Q: What does rev-vdW-DF2 give for the carbon-depositing step CCC* → C2* + C* on the (0001) face of ruthenium (remark: not checked against measurements)?
A: The reaction energy (each species adsorbed separately) is -0.27 eV.

Q: What does r2SCAN on HSE06 geometries give for a Si self-interstitial neighboring a substitutional B dopant in Si (charge 0, spin 1/2, about Cs symmetry, nucleus: Si with 1 B at 1.98 Å and 3 Si at 2.36 to 2.53 Å, part of the defect, 1.98 Å from the atom with the most spin) (remark: this charge is never the stable one; the isotropic part lacks core polarization)?
A: The isotropic ²⁹Si hyperfine coupling a is -32.4 MHz and the axial ²⁹Si hyperfine coupling b (A∥ = a + 2b) is -10.8 MHz.

Q: What does PBE0-D3(BJ) give for the gas-phase reaction WO2(OiPr)2 → WO2H(OiPr) + Me2CO (remark: not checked against measurements)?
A: The reaction enthalpy at 298 K is 173.0 kJ/mol and the reaction entropy at 298 K and 1 bar is 193 J/(mol K).

Task: estimate the r2SCAN+rVV10 result for the ligand transfer O* + CCl4 → O-CCl3* + Cl*, which hands Cl to a top In atom (originally bonded to 5 O) on bare bixbyite In2O3(111) (1.78 nm² cell).
Answer: Cl-In distance at the transition state (a bond that the reaction forms) 4.06 Å, C-O distance at the transition state (a bond that the reaction forms) 3.73 Å, C-Cl distance at the transition state (a bond that the reaction breaks) 2.54 Å and lower bound on the transition state's imaginary frequency 143 cm-1